{"compound": "WMoTe4", "space_group": "P-6m2", "system": "+4.5% biaxial strain in the (0001) plane", "method": "rev-vdW-DF2", "lattice constant a [Å]": 3.694, "lattice constant c [Å]": 13.78, "density [g/cm³]": 8.059, "mean distance to the nearest neighbour [Å]": 2.766, "shortest distance from W to its first shell of neighbours [Å]": 2.768, "longest distance from W to its first shell of neighbours [Å]": 2.768}
{"compound": "ErNi9P5", "space_group": "P63/mmc, No. 194", "method": "GGA-PBE", "lattice constant a [Å]": 6.477, "lattice constant c [Å]": 10.58}
{"compound": "YSc4AlN6", "space_group": "P4mm", "system": "+1% biaxial strain in the (001) plane", "method": "GGA-PBEsol", "lattice constant a [Å]": 3.221, "lattice constant c [Å]": 13.35, "density [g/cm³]": 4.555, "mean distance to the nearest neighbour [Å]": 2.140, "shortest distance from Sc to its first shell of neighbours [Å]": 2.051, "longest distance from Sc to its first shell of neighbours [Å]": 2.278}
{"compound": "Bi2GaInS6", "space_group": "P-6m2, No. 187", "system": "-1.5% uniaxial strain along [0001]", "method": "GGA-PBEsol", "lattice constant a [Å]": 4.275, "lattice constant c [Å]": 15.32, "density [g/cm³]": 5.443, "mean distance to the nearest neighbour [Å]": 2.530, "shortest distance from In to its first shell of neighbours [Å]": 2.468, "longest distance from In to its first shell of neighbours [Å]": 2.597}